Calculated properties

PET-OMat-S (machine-learned potential) predicts that Ti2NbVSi4 (Pmm2, #25) has a formation energy of -0.4 eV per atom.
DFT (r2SCAN) gives PbCd2SeTe2 (Cm) a formation energy of -0.5 eV per atom.
DFT-LDA predicts that Na2NbBiO6 (R3, #146) (remark: doubtful: it includes the strain energy of another functional's geometry) has a formation energy of -2.1 eV per atom.
RPBE predicts that rhenium diboride (Pmmn, #59) has a formation energy of -0.4 eV per atom.
DFT-LDA predicts that Sr3Zr3In2C2 (P-4m2, #115) (remark: doubtful: it includes the strain energy of another functional's geometry) has a formation energy of -0.1 eV per atom.
DFT (PBEsol) predicts that tantalum monocarbide (P6_3mc, #186) has a formation energy of -0.1 eV per atom. As measured, TaC (Fm-3m) has a formation enthalpy of -144.1 kJ/mol, or -0.7467 eV/atom (298 K).
DFT-LDA gives Zr3Ag4Ge2 (P-62m) a formation energy of -0.4 eV per atom.
SevenNet-0 (machine-learned potential) gives FeTi2S2Se2 (C2/m, #12) a formation energy of -1.0 eV per atom.
DFT (r2SCAN) gives BaPbZr2O6 (Amm2, #38) (remark: doubtful: it includes the strain energy of another functional's geometry) a formation energy of -3.2 eV per atom.
MACE-MPA-0 (machine-learned potential) predicts that Ag2CdSiSe4 (Ama2, #40) has a formation energy of -0.4 eV per atom.
AM05 predicts that SrSiSb (R3, #146) (remark: doubtful: it includes the strain energy of another functional's geometry) has a formation energy of -0.3 eV per atom.
DFT (PBE) predicts that BaCaSn2O6 (P4/mmm, #123) has a formation energy of -2.1 eV per atom.